compound	symmetry	case	theory	result	experiment
BaZn$_2$Si$_2$O$_7$	Cmcm, orthorhombic	-	r²SCAN	direction-averaged hole mass m$_h$ (harmonic mean) 2.610 m0; median energy of optical excitations 11.96 eV	-
MgMn$_6$Se$_5$Te$_2$	R3m, rhombohedral	-	PET-OMat-S (machine-learned potential)	formation energy -0.4 eV atom⁻¹	-
Ta$_5$Ni	C2/m, monoclinic	-	EAM (force field)	G$_{Hill}$ 53.48 GPa; Young's modulus (Voigt–Reuss–Hill average) 144.3 GPa; structural energy difference relative to the P4/mmm form 7.02 meV/atom; Poisson's ratio (Hill) 0.349; speed of sound (longitudinal, polycrystalline) 3.808 km s⁻¹; aggregate shear-wave velocity V$_S$ 1.832 km s⁻¹	-
Mn$_3$Fe$_4$	I4/mmm, tetragonal	-	PBEsol	mean atomic volume 11 Å³ per atom	-
RbFeO6I	P312	at 5 GPa	HSE06	maximum atom-resolved spin moment 1.933 Bohr magnetons	-
MoNi$_7$	Fm-3m, cubic	-3% biaxial strain in the (001) plane	r²SCAN	magnetic moment 0.3 Bohr magnetons per atom	-
YS	F-43m, cubic	-	PET-OMat-S (machine-learned potential)	formation energy -1.6 eV atom⁻¹	-
VRu$_3$	Pm-3m, cubic	-	r²SCAN	formation energy -0.1 eV atom⁻¹	-
Rb$_4$Al$_5$In	Imm2, orthorhombic	-	PBEsol	average DOS within approximately ±0.2 eV of the Fermi level 0.098 states/eV per atom	-
Ca2Lu2O5	P4/mmm	-	r²SCAN	formation energy -3.2 eV atom⁻¹	-
AgGaO$_2$	P3m1, trigonal	-	B3LYP	calculated minimum vertical band gap 3.172 eV	AgGaO2 (β, cristobalite structure, Pna21): band gap 2.18 eV
TaRe$_2$Ga	P4/mmm, tetragonal	-	r²SCAN	formation energy -0.1 eV atom⁻¹	-
Cu$_2$TiO$_4$	Fd-3m, cubic	-	MACE-MPA-0 (machine-learned potential)	C$_{11}$ 85.99 GPa; C$_{12}$ 197.6 GPa; C$_{44}$ 52.85 GPa	-
Cd$_5$ZnSe$_4$Te$_2$	P3m1, trigonal	-	SOGGA	formation energy -0.4 eV atom⁻¹	-
NaBa$_2$Sr$_2$B$_3$N$_6$	Fmmm, orthorhombic	on the lattice of NaSr2Pb2B3N6	HSE06	electron band mass 0.38 m0	-
HgF$_2$	Pnma, orthorhombic	-	PBEsol	electron band mass 0.21 m0	-